cubic YbHg(110) deposited on orthorhombic Sc₂S₃(001) by r2SCAN+rVV10 => shortest film–substrate distance 2.77 angstrom, interface dipole potential -0.868 eV
rock-salt KH(110) on orthorhombic CsPbBr₃(010) by r2SCAN+rVV10 with HSE06 band edges => valence band offset of KH with respect to CsPbBr₃ -1.10 eV, conduction band offset of KH with respect to CsPbBr₃ 1.74 eV
LiPd4Cd8 (space group I4/mmm) by r2SCAN => shear elastic modulus 30 GPa, Young's modulus of elasticity 81 GPa
rhombohedral InSe(0001) on tetragonal Ba₂ZrO₄(001) by r2SCAN+rVV10 with HSE06 band edges => valence band offset of InSe with respect to Ba₂ZrO₄ -0.252 eV, conduction band offset of InSe with respect to Ba₂ZrO₄ -3.74 eV
a-La₀.₉Al₀.₁O₁.₅–GaN interface by r2SCAN with hybrid band edges (remark: a learned potential made the glass; this method failed a lab check: barrier for electrons) => conduction-band offset ΔEc (La₀.₉Al₀.₁O₁.₅ minus GaN) 1.80 eV
bcc Li(110) deposited on cubic TaN(100), lattice match 2 by r2SCAN+rVV10 => work of separation (WoS) 1.72 J m⁻², shortest film–substrate distance 1.92 angstrom, contact potential difference Φ(Li) − Φ(TaN) 0.146 eV
Ti5Si3 (space group P63/mcm) by r2SCAN => formation energy per atom -0.8 eV atom⁻¹; vs experiment: formation enthalpy -579.8 kJ/mol (298 K)
hexagonal Tc(10-10) deposited on fcc Cu(100), lattice match 3 by r2SCAN+rVV10 => work of separation (WoS) 3.78 J m⁻², shortest film–substrate distance 2.43 angstrom, contact potential difference Φ(Tc) − Φ(Cu) 0.0470 eV
CuZn(110) on Zr-ended SrZrO3(101) (orthorhombic perovskite structure) by r2SCAN+rVV10 (remark: this method failed a lab check: a work of adhesion's change between two substrates) => interfacial cleavage energy 1.07 J m⁻², work of adhesion (capped at twice the metal surface energy) 1.07 J m⁻², Young's contact angle 110 degrees
Al₃Ir on an a-Al₂O₃ substrate by r2SCAN (remark: a learned potential made the glass) => work function of the separated electrode 4.12 eV, unrelaxed W_sep 1.71 J m⁻²
orthorhombic V₂B₃(010) deposited on fcc Au(111) by r2SCAN+rVV10 => work of separation (WoS) 3.41 J m⁻², shortest film–substrate distance 2.58 angstrom, contact potential difference Φ(V₂B₃) − Φ(Au) -1.08 eV
I-42d AgAlSe2(101) on I-42d CuInSe2(101) by r2SCAN+rVV10 with HSE06 band edges => valence band offset of AgAlSe₂ with respect to CuInSe₂ -0.756 eV, conduction band offset of AgAlSe₂ with respect to CuInSe₂ 0.815 eV
rhombohedral BiAlO₃(11-20) deposited on tetragonal CuInS₂(110) by r2SCAN+rVV10 => work of separation (WoS) 1.09 J m⁻², shortest film–substrate distance 2.10 angstrom, interface dipole potential -0.385 eV
P42/mnm TaO2(110) on Fm-3m HoS(100) by r2SCAN+rVV10 => work of separation (WoS) 2.10 J m⁻², shortest film–substrate distance 2.17 angstrom, contact potential difference Φ(TaO₂) − Φ(HoS) 2.29 eV
orthorhombic IrSi(010) deposited on hexagonal Ba₄Ta₂O₉(0001) by r2SCAN+rVV10 => shortest film–substrate distance 3.40 angstrom, interface dipole potential 1.47 eV
Fm-3m ScB12(111) on Fddd TiGe2(010) by r2SCAN+rVV10 => work of separation (WoS) 3.44 J m⁻², shortest film–substrate distance 2.16 angstrom, contact potential difference Φ(ScB₁₂) − Φ(TiGe₂) 1.17 eV
antiperovskite K₃OI(100) deposited on kesterite Cu₂ZnSnS₄(001), lattice match 2 by r2SCAN+rVV10 => work of separation (WoS) 1.56 J m⁻², shortest film–substrate distance 1.94 angstrom, interface dipole potential -2.51 eV
bilayer with HfSeS on top of GaGeTe by r2SCAN+rVV10 with HSE06 band edges => conduction band offset of HfSeS with respect to GaGeTe -0.925 eV
β-Ga₁.₇₅In₀.₂₅O₃/β-Ga₂O₃ heterojunction on a (001) β-Al₀.₇₅In₀.₅Ga₀.₇₅O₃ substrate by a dielectric-dependent hybrid + spin-orbit coupling (remark: this method failed a lab check: barrier for holes) => valence band offset of β-Ga1.75In0.25O3 with respect to β-Ga2O3 -0.0464 eV
TiSi₂(111) (Fddd) deposited on D022 NbGa₃(001) by r2SCAN+rVV10 => work of separation (WoS) 2.34 J m⁻², shortest film–substrate distance 2.39 angstrom, contact potential difference Φ(TiSi₂) − Φ(NbGa₃) 0.175 eV
hexagonal Cr₂AlC(0001)/cubic ZnS(110), lattice match 3 by r2SCAN+rVV10 with HSE06 band edges (remark: this method failed a lab check: a barrier's change between two metals on one substrate) => barrier height ΦBn 0.985 eV, barrier height ΦBp 2.42 eV
P4/nmm TaMoN(001) on P63/mmc BN(0001) by r2SCAN+rVV10 (remark: this method failed a lab check: work of separation) => work of separation (WoS) 0.550 J m⁻²
tetragonal PdSe(001) on cubic Si(100), lattice match 2 by r2SCAN+rVV10 with HSE06 band edges => valence band offset of PdSe with respect to Si -0.103 eV, conduction band offset of PdSe with respect to Si -0.311 eV
R-3m MgB9N(01-15) on I-42d CuInS2(103) by r2SCAN+rVV10 => work of separation (WoS) 2.76 J m⁻², shortest film–substrate distance 1.90 angstrom, interface dipole potential -0.0137 eV
P4/nmm CuMnAs(001) on F-43m LiAlGe(100) by r2SCAN+rVV10 with HSE06 band edges (remark: this method failed a lab check: a barrier's change between two metals on one substrate) => barrier height ΦBn 0.107 eV, barrier height ΦBp 0.218 eV
a-InYO₃–4H-SiC interface by r2SCAN (remark: a learned potential made the glass) => gate dielectric density 5.75 g/cm³, relative permittivity of the insulating film at optical frequencies 3.98
cubic Na₂S(111) on hexagonal MoTe₂(0001) by r2SCAN+rVV10 with HSE06 band edges => valence band offset of Na₂S with respect to MoTe₂ -0.384 eV, conduction band offset of Na₂S with respect to MoTe₂ 1.99 eV
bcc Mo(110) deposited on columbite CaNb₂O₆(010) by r2SCAN+rVV10 (remark: this method failed a lab check: work of separation) => work of separation (WoS) 1.85 J m⁻²
Mg(0001)/1L-PtSe₂ by r2SCAN+rVV10 with HSE06 band edges (remark: the sheet didn't stay whole; this method failed a lab check: a barrier's change between two contacts, against spectra) => barrier height ΦBn 1.32 eV, barrier height ΦBp 0.418 eV
cubic RbF(100) on tetragonal CuInSe₂(110) by r2SCAN+rVV10 with HSE06 band edges => valence band offset of RbF with respect to CuInSe₂ -3.41 eV, conduction band offset of RbF with respect to CuInSe₂ 3.59 eV
Cu(111) on Sr-ended SrHfO3(101) (orthorhombic perovskite structure) by r2SCAN+rVV10 (remark: this method failed a lab check: a work of adhesion's change between two substrates) => interfacial cleavage energy 1.02 J m⁻², work of adhesion (capped at twice the metal surface energy) 1.02 J m⁻², Young's contact angle 117 degrees
orthorhombic Ru₂Si(010) deposited on tetragonal Hf₃Te₂(001) by r2SCAN+rVV10 => work of separation (WoS) 1.25 J m⁻², shortest film–substrate distance 2.61 angstrom, contact potential difference Φ(Ru₂Si) − Φ(Hf₃Te₂) 0.839 eV